First-principles data

Task: estimate the r2SCAN result for MgTi₂O₅ (C2/c).
Answer: high-frequency dielectric constant ε∞ 5.12, ionic part of the relative permittivity 28.4, refr. index 2.26, refractive index anisotropy (Δn) 0.213, reflectance R (hν < Eg) 0.150 and electronic polarisability 11.6 Å³ per formula unit
In experiments on MgTi2O5 (Cmcm), the refractive index is 2.11 (at 589 nm, least principal value).

Task: estimate the HSE06 result for CaYF₅ (C2/c).
Answer: high-frequency dielectric constant ε∞ 2.31, refr. index 1.52, refractive index anisotropy (Δn) 0.028, reflectance R (hν < Eg) 0.042 and electronic polarisability 6.41 Å³ per formula unit

Q: What does r2SCAN and r2SCAN+rVV10 give for Ba₃Ca₃As₄P₂ (P6̄2m)?
A: The high-frequency dielectric constant ε∞ is 7.41, the ionic part of the relative permittivity is 5.49, the refr. index is 2.72, the refractive index anisotropy (Δn) is 0.503, the reflectance R (hν < Eg) is 0.214 and the electronic polarisability is 59.0 Å³ per formula unit.

Task: estimate the HSE06 result for SrSm2Al2O7 (I4/mmm).
Answer: high-frequency dielectric constant ε∞ 3.80, refr. index 1.95, refractive index anisotropy (Δn) 0.008, reflectance R (hν < Eg) 0.104 and electronic polarisability 15.8 Å³ per formula unit

Q: What does HSE06 give for In₃MoO₇ (P2₁)?
A: The high-frequency dielectric constant ε∞ is 5.05, the refr. index is 2.25, the refractive index anisotropy (Δn) is 0.102, the reflectance R (hν < Eg) is 0.147 and the electronic polarisability is 18.3 Å³ per formula unit.

Q: What does HSE06 give for KTbS₂ (R3̄m)?
A: The high-frequency dielectric constant ε∞ is 4.38, the refr. index is 2.09, the refractive index anisotropy (Δn) is 0.238, the reflectance R (hν < Eg) is 0.125 and the electronic polarisability is 13.0 Å³ per formula unit.

Task: estimate the r2SCAN+U and HSE06 result for TlMnF₄·H₂O (C2/c).
Answer: high-frequency dielectric constant ε∞ 2.68, ionic part of the relative permittivity 8.07, refr. index 1.64, refractive index anisotropy (Δn) 0.048, reflectance R (hν < Eg) 0.058 and electronic polarisability 9.74 Å³ per formula unit

Task: estimate the r2SCAN and r2SCAN+rVV10 result for double perovskite Cs₂NaYCl₆.
Answer: high-frequency dielectric constant ε∞ 2.70, ionic part of the relative permittivity 4.63, refr. index 1.64, refractive index anisotropy (Δn) 0.000, reflectance R (hν < Eg) 0.059 and electronic polarisability 26.0 Å³ per formula unit

Q: What does r2SCAN give for SrGaGeH (P3m1)?
A: The high-frequency dielectric constant ε∞ is 13.4, the ionic part of the relative permittivity is 5.97, the refr. index is 3.66, the refractive index anisotropy (Δn) is 0.727, the reflectance R (hν < Eg) is 0.326 and the electronic polarisability is 14.7 Å³ per formula unit.

Task: estimate the HSE06 result for CaMg₆VO₈ (P4/mmm).
Answer: high-frequency dielectric constant ε∞ 3.35, refr. index 1.83, refractive index anisotropy (Δn) 0.049, reflectance R (hν < Eg) 0.086 and electronic polarisability 16.9 Å³ per formula unit

Task: estimate the HSE06 result for WO₃ (Pm3̄m).
Answer: high-frequency dielectric constant ε∞ 6.75, refr. index 2.60, refractive index anisotropy (Δn) 0.000, reflectance R (hν < Eg) 0.197 and electronic polarisability 8.59 Å³ per formula unit
In the lab, WO3 (P21/c) shows an electronic permittivity of 5 (300 K), a refractive index of 2.5 (single crystal, 298 K, mean of principal indices, modified Chaulnes method) and a size of the birefringence of 0.42 (single crystal, 298 K, maximum birefringence, modified Chaulnes method).

Q: What does r2SCAN and HSE06 give for Gd₂Te₄O₁₁ (C2/c)?
A: The high-frequency dielectric constant ε∞ is 4.19, the ionic part of the relative permittivity is 17.5, the refr. index is 2.05, the refractive index anisotropy (Δn) is 0.266, the reflectance R (hν < Eg) is 0.118 and the electronic polarisability is 31.1 Å³ per formula unit.

Q: What does HSE06 give for Co₄Ta₂O₉ (P3̄c1)?
A: The high-frequency dielectric constant ε∞ is 4.49, the refr. index is 2.12, the refractive index anisotropy (Δn) is 0.075, the reflectance R (hν < Eg) is 0.129 and the electronic polarisability is 21.1 Å³ per formula unit.

Task: estimate the HSE06 result for V₇S₈ (P1̄).
Answer: high-frequency dielectric constant ε∞ 12.2, refr. index 3.49, refractive index anisotropy (Δn) 1.368, reflectance R (hν < Eg) 0.307 and electronic polarisability 45.8 Å³ per formula unit

Task: estimate the HSE06 result for Ca₅Al₂Si₂N₈ (Pbcn).
Answer: high-frequency dielectric constant ε∞ 4.54, refr. index 2.13, refractive index anisotropy (Δn) 0.029, reflectance R (hν < Eg) 0.130 and electronic polarisability 28.3 Å³ per formula unit

Task: estimate the r2SCAN result for Na₄TiO₄ (P1̄).
Answer: high-frequency dielectric constant ε∞ 2.69, ionic part of the relative permittivity 3.58, refr. index 1.64, refractive index anisotropy (Δn) 0.023, reflectance R (hν < Eg) 0.059 and electronic polarisability 10.8 Å³ per formula unit

Q: What does HSE06 give for Sr₃O₂(PO₄) (Cmc2₁)?
A: The high-frequency dielectric constant ε∞ is 4.64, the refr. index is 2.15, the refractive index anisotropy (Δn) is 1.297, the reflectance R (hν < Eg) is 0.134 and the electronic polarisability is 21.0 Å³ per formula unit.

Task: estimate the r2SCAN result for BiTiTaO₆ (P3̄1c) (remark: has imaginary modes).
Answer: high-frequency dielectric constant ε∞ 5.83, refr. index 2.42, refractive index anisotropy (Δn) 0.103, reflectance R (hν < Eg) 0.172, electronic polarisability 17.2 Å³ per formula unit and highest polar LO phonon frequency 709 cm^-1

Task: estimate the HSE06 result for Ag₂SnGeS₄ (Pmn2₁).
Answer: high-frequency dielectric constant ε∞ 7.26, refr. index 2.70, refractive index anisotropy (Δn) 0.597, reflectance R (hν < Eg) 0.210 and electronic polarisability 30.2 Å³ per formula unit

Q: What does PBEsol+U give for Ba₂SrIrO₆ (Fm3̄m)?
A: The high-frequency dielectric constant ε∞ is 6.74, the ionic part of the relative permittivity is 15.0, the refr. index is 2.60, the refractive index anisotropy (Δn) is 0.168, the reflectance R (hν < Eg) is 0.197 and the electronic polarisability is 24.1 Å³ per formula unit.

Q: What does HSE06 give for ZnMnO₂ (I4̄2d)?
A: The high-frequency dielectric constant ε∞ is 3.93, the refr. index is 1.98, the refractive index anisotropy (Δn) is 0.003, the reflectance R (hν < Eg) is 0.108 and the electronic polarisability is 5.90 Å³ per formula unit.

Task: estimate the HSE06 result for β-PbO (Pbcm).
Answer: high-frequency dielectric constant ε∞ 5.91, refr. index 2.43, refractive index anisotropy (Δn) 0.142, reflectance R (hν < Eg) 0.174 and electronic polarisability 5.69 Å³ per formula unit
Experiment gives PbO (Pbcm) a refractive index of 2.51 (massicot, at 589 nm) and a size of the birefringence of 0.2 (massicot, at 671 nm, greatest minus least index, Li light).

Q: What does HSE06 give for BaGa₂O₄ (P6₃22)?
A: The high-frequency dielectric constant ε∞ is 3.06, the refr. index is 1.75, the refractive index anisotropy (Δn) is 0.012, the reflectance R (hν < Eg) is 0.074 and the electronic polarisability is 10.8 Å³ per formula unit.

Q: What does HSE06 give for Ag₂CuF₆ (P2₁/c)?
A: The high-frequency dielectric constant ε∞ is 3.55, the refr. index is 1.88, the refractive index anisotropy (Δn) is 0.242, the reflectance R (hν < Eg) is 0.094 and the electronic polarisability is 13.4 Å³ per formula unit.